DFT results

## Zn2SiS4 (I-42d)
r²SCAN results
formation energy: -0.79 eV/atom